Computed values

MnPCl8 (space group I-4) by PBE → cell volume per atom 41 A^3/atom